| Compound | Space group | System | Theory | Result |
|---|---|---|---|---|
| LiInSe2(010) slab | Pna21, #33 | 12.8 Å film | r2SCAN+rVV10 | electron affinity 4.02 eV |
| Ga2PSb | - | (11-20)-oriented film, about 8 Å thick | DFT-LDA | calculated smallest direct gap 1.131 eV |